Relaxed structures from a DFT study of these cases:
- C on O's site with added H near the interface of amorphous Al2O3 on amorphous InGaZnO4
- C on O's site near the interface of amorphous Al2O3 on amorphous InGaZnO4

They can include metastable forms and reference structures, such as a clean host or a free molecule. Learned potentials proposed many of the starting structures, and made any amorphous part.

A periodic cell (Al52CGa20HIn20O157Zn20, charge -1), relaxed in r2SCAN:
271
Lattice="11 0 0 0 11 0 0 0 25.6374" pbc="T T T"
O 7.57 9.476 0.209
O 0.28 9.89 0.192
Ga 8.326 3.72 0.299
In 2.574 3.942 0.479
Zn 6.893 0.239 0.645
Zn 3.562 0.575 0.692
O 5.749 7.155 0.675
In 3.584 7.497 1.024
In 9.415 9.058 1.02
Ga 5.692 5.25 1.066
O 8.967 5.297 1.104
In 10.96 6.105 1.141
O 1.392 7.696 1.109
O 5.798 3.204 1.17
O 3.841 5.386 1.27
O 9.171 2.627 1.54
O 3.381 9.796 1.513
Zn 0.068 2.856 1.634
O 0.447 0.92 1.698
O 3.033 2.21 1.656
Zn 1.514 9.65 1.765
O 0.997 4.456 2.142
O 5.76 0.31 2.27
O 9.704 7.498 2.482
O 8.858 10.482 2.503
Ga 5.811 2.119 2.608
O 6.4 5.45 2.849
Ga 10.433 0.23 3.044
Zn 8.546 5.756 2.987
O 4.301 7.712 3.004
O 0.491 9.671 3.447
In 4.378 9.883 3.382
Ga 2.789 2.011 3.46
Zn 8.944 2.83 3.455
O 7.275 2.03 3.685
O 1.113 6.648 3.713
O 4.56 2.631 3.907
Ga 10.821 7.929 3.884
Zn 5.018 4.619 4.008
Ga 1.414 4.8 3.959
In 6.133 7.294 4.038
O 2.952 0.298 4.081
In 7.437 10.977 4.131
O 9.554 4.477 4.234
Zn 2.938 7.106 4.209
O 6.208 9.327 4.176
O 10.115 1.369 4.416
O 1.5 2.943 4.361
O 3.24 5.179 4.56
O 7.998 6.721 4.835
Zn 1.717 10.072 4.977
O 3.08 8.76 5.18
O 6.123 4.049 5.573
Ga 5.294 2.323 5.715
Zn 10.812 3.303 5.657
O 10.643 8.151 5.67
O 6.236 0.766 5.799
O 8.557 10.2 5.782
In 8.254 4.801 5.929
O 5.234 6.831 5.869
O 0.943 4.939 5.971
In 9.902 0.743 6.439
In 8.68 8.105 6.413
O 8.964 2.856 6.479
In 2.848 4.322 6.563
O 0.908 10.709 6.622
H 4.28 10.795 6.562
Zn 0.304 6.585 6.724
Zn 2.089 1.336 6.86
C 3.706 2.408 6.883
Zn 5.706 5.37 7.045
In 3.879 7.931 6.957
O 4.538 10.111 7.196
O 0.422 2.247 7.265
O 9.451 6.208 7.254
In 6.833 10.664 7.476
O 1.737 7.658 7.59
O 7.183 8.575 7.728
O 7.273 4.681 7.914
O 3.948 5.601 7.921
Ga 0.908 9.335 7.884
O 8.718 0.582 8.152
In 8.025 2.675 8.399
O 6.212 1.734 8.606
Ga 4.435 2.264 8.654
O 10.254 9.111 8.679
Zn 8.668 5.569 8.966
O 4.341 8.243 8.991
Ga 4.15 10.118 9.087
O 2.156 9.712 9.207
In 0.297 2.885 9.278
O 6.076 10.248 9.538
O 3.739 0.831 9.624
O 9.415 3.755 9.566
Zn 2.3 7.732 9.634
Ga 4.423 5.371 9.72
In 6.466 8.133 9.681
O 0.346 0.94 9.952
O 1.842 3.992 9.979
In 9.571 10.951 9.995
O 4.483 3.525 10.08
O 6.02 6.137 10.155
O 8.469 7.067 10.177
Ga 10.085 7.95 10.165
O 0.593 6.974 10.405
Zn 6.29 0.956 10.511
Zn 2.066 0.126 10.625
O 8.176 1.406 10.611
O 3.269 6.449 10.769
Ga 3.036 3.087 11.21
O 9.792 9.38 11.338
In 1.312 5.406 11.615
In 9.086 2.799 11.799
Zn 7.378 6.15 11.79
O 5.662 8.671 11.764
O 3.057 9.769 11.826
O 2.288 1.596 11.881
Ga 4.35 7.356 12.002
O 10.917 3.752 12.068
O 5.34 1.206 12.159
O 8.103 4.519 12.418
O 2.998 4.376 12.488
Zn 4.822 10.367 12.479
O 10.154 1.2 12.861
O 5.699 6.428 12.932
Ga 0.978 1.374 13.122
O 8.193 7.743 13.127
Ga 9.668 8.883 13.11
Ga 2.179 9.184 13.336
O 3.22 7.52 13.44
O 0.47 8.282 13.428
Zn 4.435 4.954 13.53
O 0.631 5.595 13.642
Ga 5.961 2.002 13.655
Ga 6.471 8.181 13.652
O 7.813 2.201 13.804
Al 10.942 4.021 13.84
O 5.87 3.788 13.998
O 1.399 10.814 13.991
Al 7.716 4.101 14.092
O 6.098 10.021 14.053
O 0.999 2.726 14.346
Al 0.616 6.986 14.636
O 9.434 9.913 14.595
In 9.298 1.023 14.815
O 9.458 3.941 14.828
O 7.411 5.576 15.113
O 3.039 9.279 15.129
O 5.288 1.419 15.328
Al 3.611 7.566 15.331
O 4.08 5.74 15.371
O 5.674 7.631 15.373
O 10.166 7.22 15.584
Al 6.127 10.863 15.607
O 1.944 6.798 15.725
Al 1.877 10.47 15.697
O 3.051 3.432 15.861
Al 5.775 5.766 15.901
Al 9.789 8.96 16.048
Al 1.368 2.577 16.11
Al 2.459 5.09 16.126
Al 8.62 6.481 16.074
O 7.762 0.285 16.196
O 2.203 1.042 16.314
O 10.505 1.906 16.395
Al 4.582 2.751 16.387
O 0.678 4.298 16.434
O 8.181 8.225 16.428
O 0.4 9.678 16.414
Al 9.816 3.6 16.67
O 5.7 4.116 16.776
O 5.502 9.788 16.846
Al 6.492 8.247 16.969
O 8.034 2.808 17.185
O 8.9 5.148 17.227
O 3.897 7.71 17.315
O 6.611 6.394 17.439
Al 7.247 4.322 17.619
Al 7.862 1.151 17.741
O 2.67 10.195 17.711
O 4.28 1.923 17.911
O 2.571 5.255 17.892
Al 4.141 9.349 17.858
O 1.499 2.552 18.122
Al 0.927 9.587 18.123
Al 2.606 1.074 18.153
Al 2.715 6.912 18.37
O 10.241 3.483 18.526
Al 1.095 4.342 18.481
O 1.339 7.957 18.593
O 10.15 9.086 18.615
O 6.474 0.553 18.663
O 9.29 0.816 18.735
Al 10.857 1.805 18.732
O 6.732 8.519 18.749
O 0.81 0.2 18.882
O 0.064 5.757 18.864
Al 9.422 5.032 19.226
Al 7.18 6.799 19.172
O 7.438 4.712 19.343
Al 10.652 7.432 19.299
O 8.906 6.822 19.39
Al 5.096 1.519 19.465
O 4.529 9.363 19.639
Al 9.451 10.32 19.67
Al 6.362 9.993 19.796
O 3.318 0.897 19.89
O 3.449 6.772 19.968
O 1.83 4.274 20.293
O 5.934 6.393 20.373
O 0.403 1.906 20.511
O 5.958 2.801 20.454
O 7.966 10.205 20.53
Al 4.834 7.776 20.747
Al 0.942 0.189 20.756
Al 6.137 4.62 20.779
O 5.543 0.358 20.885
O 9.762 4.685 20.949
O 2.044 9.754 20.855
Al 3.732 10.477 20.948
Al 2.925 5.468 21.025
O 0.092 7.455 21.018
O 10.405 10.375 21.113
Al 1.304 3.032 21.437
O 6.183 8.785 21.477
O 4.353 4.572 21.616
Al 6.577 1.657 21.81
Al 0.059 5.757 21.811
Al 1.655 8.156 21.771
O 3.608 8.258 22.012
Al 7.577 9.616 22.145
O 8.246 2.327 22.24
O 1.831 6.277 22.155
O 7.172 4.843 22.298
Al 8.852 4.18 22.384
O 2.684 2.447 22.47
O 0.992 0.431 22.57
O 0.466 3.99 22.627
O 3.855 10.927 22.756
Al 4.129 3.368 22.897
Al 10.59 10.219 22.89
O 6.973 0.099 23.019
O 9.04 9.061 23
O 5.604 2.412 23.115
O 9.775 5.915 23.086
Al 2.466 0.859 23.309
O 0.745 8.826 23.266
O 5.02 6.421 23.623
Al 4.145 7.893 23.623
Al 6.574 5.737 23.713
Al 9.272 7.439 23.748
Al 5.332 10.808 23.736
Al 8.683 1.701 23.86
O 9.976 0.514 24.186
O 9.315 3.519 24.181
O 7.576 7.144 24.189
Al 0.102 3.917 24.31
O 5.352 9.104 24.261
O 4.045 3.47 24.665
O 2.817 8.021 24.736
O 2.165 0.531 24.969
Al 5.706 2.646 25.01
Al 1.036 8.361 24.994
O 6.699 4.572 25.088
O 5.181 0.815 25.196
O 7.493 1.947 25.178
O 0.989 5.141 25.185
O 10.259 7.634 25.214
Al 6.562 8.202 25.202
O 0.598 2.559 25.308
Al 0.448 0.729 25.47

A periodic cell (Al52CGa20HIn20O157Zn20, charge -1), relaxed in r2SCAN:
271
Lattice="11 0 0 0 11 0 0 0 25.6374" pbc="T T T"
O 7.583 9.493 0.19
O 0.294 9.917 0.202
Ga 8.327 3.796 0.303
In 2.58 3.983 0.473
O 5.714 7.195 0.639
Zn 6.964 0.266 0.686
Zn 3.556 0.588 0.71
In 9.42 9.09 1.026
Ga 5.699 5.308 1.075
O 8.951 5.383 1.099
In 3.584 7.537 1.076
O 1.394 7.733 1.124
O 5.825 3.246 1.153
In 10.949 6.158 1.19
O 3.844 5.416 1.28
O 9.162 2.706 1.545
O 3.04 2.251 1.646
Zn 0.067 2.895 1.634
O 3.349 9.819 1.559
O 0.42 0.96 1.693
Zn 1.472 9.666 1.83
O 0.968 4.506 2.156
O 5.79 0.302 2.317
O 8.792 10.611 2.396
O 9.653 7.585 2.545
Ga 5.815 2.142 2.567
O 6.386 5.568 2.853
Ga 10.371 0.295 3.03
Zn 8.454 5.853 2.989
O 4.288 7.726 3.084
Ga 2.824 2.105 3.462
Zn 8.911 2.91 3.457
O 0.424 9.758 3.503
In 4.272 9.903 3.464
O 7.25 2.069 3.69
O 1.039 6.748 3.696
O 4.608 2.708 3.86
Zn 4.97 4.708 3.985
Ga 1.355 4.899 3.963
Ga 10.749 8.027 3.987
O 2.895 0.391 4.06
In 7.362 10.956 4.079
O 9.424 4.58 4.217
Zn 2.86 7.162 4.28
In 6.039 7.33 4.261
O 10.128 1.465 4.399
O 1.521 3.023 4.351
O 6.033 9.402 4.428
O 3.194 5.236 4.545
O 7.927 6.848 4.975
O 2.942 8.886 5.133
Zn 1.638 10.305 5.057
O 8.729 10.059 5.429
O 6.21 4.247 5.481
Ga 5.604 2.481 5.608
Zn 10.992 3.146 5.71
O 10.644 8.175 5.8
O 6.627 0.974 5.897
O 0.875 4.995 5.892
In 8.296 4.854 5.96
O 5.065 6.857 6.096
H 3.68 1.371 6.171
In 9.659 0.66 6.33
In 2.727 4.101 6.471
In 8.626 8.213 6.539
C 3.931 2.339 6.647
O 9.29 2.788 6.649
Zn 0.236 6.559 6.766
O 0.794 10.836 6.756
In 3.881 8.305 6.93
Zn 5.643 5.43 7.322
O 4.3 10.332 7.331
O 1.07 2.733 7.377
O 9.354 6.281 7.375
Zn 2.207 1.17 7.511
O 1.719 7.688 7.587
In 6.38 10.832 7.602
O 7.327 4.445 7.809
O 7.099 8.852 7.827
Ga 0.766 9.291 7.842
O 8.512 0.468 8.086
O 4.03 4.653 8.181
In 8.047 2.567 8.434
Ga 4.404 2.634 8.547
O 10.106 9.039 8.649
O 6.098 1.794 8.686
Zn 8.374 5.567 9.009
O 4.162 8.293 9.065
O 3.245 1.052 9.238
In 0.22 3.123 9.219
Ga 3.885 10.201 9.18
O 5.994 6.171 9.259
O 1.906 9.717 9.316
O 9.309 3.786 9.648
Zn 2.226 7.626 9.566
O 0.008 1.109 9.724
In 6.298 8.19 9.665
O 5.68 10.339 9.894
In 9.394 10.87 9.912
O 1.853 3.915 10.094
Ga 4.606 5.259 10.081
Ga 10.002 7.873 10.156
Zn 1.657 0.335 10.339
O 8.327 7.076 10.259
O 4.581 3.355 10.356
O 0.496 6.88 10.38
Zn 6.143 1.21 10.574
O 8.088 1.385 10.607
O 3.182 6.389 10.735
Ga 2.994 2.949 11.273
O 9.811 9.358 11.313
In 1.342 5.359 11.632
O 2.208 1.386 11.808
In 9.104 2.767 11.755
O 3.352 9.345 11.819
O 5.424 5.885 11.919
Zn 7.466 6.231 11.926
Ga 4.236 7.453 11.94
O 5.879 8.458 11.988
O 10.919 3.683 12.09
O 5.214 1.214 12.247
Zn 5.008 10.302 12.317
O 8.13 4.514 12.416
O 2.889 4.19 12.602
O 10.149 1.121 12.861
Ga 0.97 1.269 13.14
Ga 9.797 8.89 13.097
O 8.3 7.715 13.209
Ga 2.296 9.092 13.328
Zn 4.435 4.909 13.382
O 0.56 8.229 13.421
O 3.278 7.321 13.489
Ga 5.936 2.016 13.695
O 0.613 5.55 13.655
O 7.798 2.171 13.784
Al 10.977 3.952 13.846
Ga 6.697 8.426 13.761
O 5.893 3.82 14.034
O 1.518 10.721 13.952
Al 7.76 4.054 14.074
O 6.27 10.186 14.055
O 1.008 2.627 14.351
O 9.499 9.892 14.59
Al 0.663 6.936 14.651
In 9.307 1.021 14.819
O 9.484 3.845 14.83
O 7.472 5.565 15.05
O 3.127 9.207 15.1
O 5.751 7.602 15.224
O 4.155 5.682 15.345
Al 3.674 7.488 15.311
O 5.332 1.435 15.386
O 10.223 7.199 15.61
O 1.999 6.748 15.736
Al 1.968 10.409 15.685
Al 6.195 10.909 15.661
Al 5.842 5.675 15.847
O 3.083 3.388 15.863
Al 1.405 2.528 16.114
Al 2.509 5.043 16.113
Al 8.657 6.464 16.055
Al 9.848 8.941 16.053
O 7.837 0.265 16.233
O 2.242 0.993 16.306
O 10.542 1.863 16.432
Al 4.608 2.741 16.426
O 0.713 4.259 16.408
O 8.209 8.218 16.369
O 0.474 9.64 16.39
Al 9.861 3.568 16.671
O 5.755 4.083 16.793
O 5.541 9.743 16.794
Al 6.527 8.21 16.931
O 8.081 2.769 17.208
O 8.925 5.114 17.197
O 3.981 7.664 17.291
O 6.652 6.386 17.373
Al 7.298 4.275 17.629
O 2.732 10.149 17.683
Al 7.912 1.125 17.779
Al 4.204 9.307 17.849
O 4.302 1.906 17.936
O 2.617 5.219 17.882
O 1.542 2.529 18.11
Al 0.984 9.564 18.105
Al 2.636 1.036 18.158
Al 2.77 6.881 18.348
O 10.282 3.469 18.526
Al 1.137 4.317 18.48
O 6.496 0.518 18.65
O 1.39 7.929 18.565
O 10.195 9.071 18.581
Al 10.897 1.781 18.709
O 6.766 8.498 18.712
O 9.336 0.79 18.761
O 0.102 5.738 18.837
O 0.873 0.182 18.857
Al 7.211 6.777 19.142
Al 9.464 5.02 19.219
O 7.473 4.709 19.333
O 8.943 6.811 19.342
Al 10.699 7.412 19.27
Al 5.122 1.488 19.481
O 4.566 9.333 19.63
Al 9.489 10.283 19.671
Al 6.394 9.956 19.797
O 3.345 0.855 19.897
O 3.476 6.758 19.964
O 1.847 4.265 20.293
O 5.96 6.375 20.339
O 0.442 1.892 20.492
O 5.995 2.782 20.451
O 8.001 10.175 20.524
Al 0.984 0.179 20.744
Al 6.157 4.608 20.775
Al 4.863 7.751 20.754
O 2.066 9.733 20.842
O 5.579 0.333 20.883
O 9.784 4.694 20.947
Al 2.945 5.458 21.022
O 0.122 7.448 20.993
Al 3.762 10.435 20.965
O 10.45 10.357 21.102
Al 1.312 3.027 21.442
O 6.223 8.76 21.457
O 4.377 4.558 21.6
Al 6.604 1.644 21.823
Al 0.08 5.765 21.815
Al 1.672 8.156 21.77
O 3.636 8.282 22.006
O 1.858 6.28 22.151
Al 7.595 9.613 22.15
O 8.268 2.336 22.251
O 7.19 4.852 22.289
Al 8.87 4.193 22.385
O 2.698 2.455 22.469
O 1.024 0.428 22.557
O 0.48 3.999 22.631
O 3.878 10.939 22.763
Al 4.147 3.37 22.897
Al 10.616 10.229 22.888
O 6.983 0.097 23.013
O 9.066 9.077 23
O 5.616 2.403 23.118
O 9.796 5.939 23.082
Al 2.486 0.868 23.31
O 0.764 8.826 23.267
O 5.032 6.438 23.56
Al 4.154 7.909 23.63
Al 6.585 5.762 23.696
Al 9.29 7.458 23.761
Al 5.349 10.834 23.76
Al 8.717 1.738 23.88
O 10.005 0.54 24.179
O 9.327 3.556 24.185
O 7.584 7.169 24.176
O 5.365 9.123 24.245
Al 0.114 3.957 24.32
O 4.062 3.493 24.66
O 2.835 8.038 24.753
O 2.176 0.555 24.971
Al 5.721 2.659 25.015
Al 1.054 8.386 25.009
O 6.711 4.616 25.081
O 5.198 0.83 25.229
O 7.51 1.966 25.179
O 0.984 5.182 25.206
O 10.269 7.662 25.228
Al 6.571 8.229 25.192
O 0.612 2.591 25.308
Al 0.461 0.756 25.479

A periodic cell (Al52CGa20HIn20O157Zn20, charge +3), relaxed in r2SCAN:
271
Lattice="11 0 0 0 11 0 0 0 25.6374" pbc="T T T"
O 7.572 9.484 0.238
Ga 8.305 3.706 0.284
O 0.324 9.914 0.28
In 2.569 3.878 0.402
Zn 6.96 0.271 0.591
O 5.687 7.225 0.647
Zn 3.568 0.472 0.651
Ga 5.816 5.345 0.949
In 9.427 9.083 1.002
O 5.946 3.212 1.125
O 8.989 5.288 1.072
In 10.939 6.143 1.136
In 3.59 7.501 1.088
O 1.411 7.684 1.164
O 3.906 5.296 1.317
O 3.155 2.18 1.609
O 9.052 2.621 1.632
Zn 10.95 2.918 1.599
O 3.367 9.778 1.657
O 0.473 1.014 1.752
Zn 1.469 9.571 1.879
O 0.886 4.484 2.209
O 5.933 0.32 2.373
O 8.888 10.589 2.447
Ga 5.811 2.144 2.537
O 9.615 7.579 2.536
O 6.393 5.547 2.771
Zn 8.424 5.825 2.891
Ga 10.436 0.331 3.075
Zn 4.375 4.968 3.202
O 4.2 7.494 3.161
Ga 2.854 2.038 3.386
Zn 8.872 2.885 3.515
In 4.286 9.752 3.53
O 0.438 9.762 3.567
O 4.577 2.992 3.738
O 0.903 6.763 3.855
In 7.401 10.728 3.941
O 7.135 2.126 3.951
Ga 1.106 4.906 3.999
Ga 10.611 8.058 4.035
O 3.085 0.429 4.206
O 9.411 4.579 4.213
O 6.084 9.19 4.307
O 1.664 2.994 4.395
In 5.996 7.056 4.418
Zn 2.713 7.197 4.387
O 10.098 1.446 4.507
O 3.01 5.249 4.542
O 7.999 6.992 5.04
Zn 1.692 10.305 5.035
Ga 5.93 3.069 5.109
O 3.004 8.906 5.198
O 6.353 4.755 5.396
O 8.614 10.104 5.53
Zn 0.119 2.815 5.656
O 6.089 0.449 5.935
O 0.707 4.825 5.949
O 10.61 8.204 5.868
C 5.377 1.456 6.048
In 8.432 5.099 5.973
In 2.663 4.003 6.221
O 4.936 6.81 6.253
In 9.757 0.473 6.522
H 4.435 1.319 6.605
Zn 0.256 6.528 6.735
In 8.616 8.261 6.677
O 0.804 10.674 6.754
O 9.792 2.522 7.089
In 3.846 8.307 7.064
O 1.613 2.415 7.16
O 4.288 3.809 7.414
Zn 5.668 5.313 7.354
Zn 2.418 0.659 7.528
O 9.417 6.312 7.466
O 1.732 7.605 7.619
O 4.042 10.348 7.608
O 7.488 4.347 7.738
O 6.969 8.677 7.918
Ga 0.713 9.166 7.871
In 6.273 10.632 7.983
O 8.323 0.357 8.126
In 8.065 2.507 8.535
O 6.014 1.747 8.604
O 10.015 8.998 8.611
Ga 4.356 2.56 8.76
In 0.254 2.972 8.806
Zn 8.581 5.41 9.06
O 5.78 5.912 9.243
O 4.183 8.209 9.194
O 3.238 1.142 9.277
O 10.937 0.987 9.402
O 1.837 9.67 9.364
Zn 2.168 7.483 9.602
Ga 3.788 10.018 9.621
O 9.451 3.727 9.663
In 6.282 7.917 9.76
O 1.705 3.874 9.954
O 5.653 10.334 10.011
In 9.316 10.897 10.012
Ga 9.913 7.853 10.147
O 8.259 6.965 10.244
Zn 1.503 0.346 10.267
O 0.402 6.842 10.33
O 4.466 3.404 10.396
Ga 4.675 5.232 10.524
O 8.041 1.498 10.557
Zn 6.138 1.197 10.66
O 3.15 6.359 10.818
Ga 2.79 2.947 11.22
O 9.708 9.329 11.29
In 1.157 5.295 11.609
O 2.085 1.355 11.715
O 3.389 9.45 11.692
In 9.168 2.81 11.786
Ga 4.219 7.483 11.987
O 5.879 8.435 11.996
O 5.427 5.912 12.089
Zn 7.592 6.273 12.096
O 5.153 1.231 12.263
O 10.959 3.64 12.266
O 8.094 4.499 12.389
Zn 5.04 10.311 12.449
O 2.831 4.214 12.512
O 10.078 1.004 12.714
Ga 0.876 1.248 13.083
Ga 9.804 8.974 13.126
O 8.311 7.773 13.22
Ga 2.29 9.161 13.293
O 0.549 8.297 13.358
Zn 4.298 4.817 13.52
O 3.223 7.448 13.474
O 0.545 5.632 13.612
Ga 5.915 2.019 13.708
O 7.777 2.159 13.72
Ga 6.707 8.437 13.819
O 1.533 10.753 13.909
O 5.867 3.82 14.016
Al 0.057 4.008 14.086
Al 7.73 4.05 14.066
O 6.263 10.202 14.065
O 0.975 2.513 14.337
Al 0.64 7.014 14.615
O 9.499 9.95 14.624
In 9.288 1.07 14.809
O 9.414 3.784 14.827
O 7.459 5.607 15.001
O 3.173 9.29 15.066
O 5.731 7.628 15.228
O 4.125 5.737 15.309
Al 3.647 7.555 15.324
O 5.308 1.454 15.387
O 10.211 7.263 15.594
O 1.977 6.812 15.697
Al 1.991 10.459 15.661
Al 6.176 10.939 15.687
O 3.078 3.443 15.8
Al 5.826 5.73 15.827
O 0.66 4.293 16.028
Al 8.648 6.509 16.028
Al 1.413 2.544 16.079
Al 2.437 5.086 16.07
Al 9.849 8.993 16.115
O 7.817 0.323 16.225
O 2.27 1.032 16.297
O 8.183 8.261 16.336
Al 4.591 2.788 16.411
O 0.509 9.671 16.351
O 10.532 1.886 16.465
Al 9.802 3.581 16.663
O 5.744 4.133 16.754
O 5.537 9.756 16.802
Al 6.529 8.238 16.949
O 8.065 2.822 17.225
O 8.924 5.159 17.168
O 3.947 7.682 17.28
O 6.652 6.411 17.363
Al 7.277 4.341 17.613
O 2.745 10.187 17.676
Al 7.892 1.17 17.779
O 2.511 5.238 17.836
O 4.296 1.975 17.931
Al 4.196 9.321 17.854
O 1.54 2.608 18.043
Al 2.643 1.082 18.137
Al 1.003 9.602 18.065
Al 2.735 6.893 18.341
O 10.318 3.532 18.484
O 10.175 9.109 18.492
O 6.478 0.548 18.643
Al 10.885 1.806 18.63
Al 1.162 4.324 18.644
O 1.38 7.974 18.573
O 9.323 0.83 18.748
O 6.757 8.517 18.721
O 0.877 0.222 18.815
O 0.127 5.766 18.886
Al 7.215 6.802 19.148
Al 9.465 5.064 19.202
O 7.476 4.758 19.321
O 8.952 6.852 19.323
Al 10.701 7.456 19.265
Al 5.12 1.535 19.466
O 4.56 9.358 19.636
Al 9.484 10.309 19.63
Al 6.389 9.988 19.788
O 3.344 0.907 19.882
O 3.471 6.753 19.944
O 1.895 4.255 20.339
O 0.453 1.929 20.435
O 6.003 2.816 20.447
O 5.965 6.406 20.355
O 8.004 10.189 20.502
Al 0.981 0.212 20.7
Al 4.856 7.779 20.741
Al 6.172 4.637 20.764
O 2.079 9.773 20.849
O 5.579 0.368 20.883
O 9.787 4.726 20.932
Al 3.764 10.491 20.934
O 0.111 7.495 21.001
Al 2.966 5.486 21.056
O 10.459 10.362 21.059
Al 1.313 3.006 21.462
O 6.209 8.794 21.474
O 4.401 4.591 21.635
Al 6.625 1.666 21.788
Al 0.07 5.794 21.795
Al 1.68 8.179 21.757
O 3.62 8.237 22.013
Al 7.617 9.619 22.124
O 8.294 2.34 22.227
O 1.834 6.287 22.153
O 7.217 4.855 22.276
Al 8.895 4.178 22.364
O 0.998 0.483 22.526
O 2.705 2.463 22.498
O 0.447 3.973 22.626
O 3.874 10.936 22.75
Al 10.632 10.236 22.848
Al 4.168 3.365 22.884
O 7.032 0.111 23.011
O 9.086 9.082 22.989
O 5.628 2.378 23.113
O 9.822 5.927 23.109
Al 2.477 0.855 23.287
O 0.794 8.867 23.281
O 5.055 6.456 23.646
Al 4.158 7.919 23.635
Al 6.616 5.783 23.655
Al 9.309 7.463 23.744
Al 5.37 10.84 23.7
Al 8.726 1.691 23.834
O 10.028 0.52 24.21
O 9.333 3.518 24.206
O 7.608 7.179 24.195
O 5.365 9.146 24.244
Al 0.101 3.958 24.31
O 4.099 3.483 24.663
O 2.853 8.047 24.797
O 2.171 0.54 24.96
Al 5.733 2.623 24.982
O 6.74 4.627 25.048
Al 1.073 8.399 25.007
O 7.528 1.943 25.147
O 5.213 0.798 25.225
O 1.025 5.147 25.221
O 10.299 7.666 25.224
Al 6.562 8.239 25.173
O 0.622 2.601 25.348
Al 0.471 0.746 25.498
